{"compound": "La2S5Zr", "space_group": "Pmc2_1, No. 26", "method": "r²SCAN", "formation enthalpy [eV per atom]": -2.24}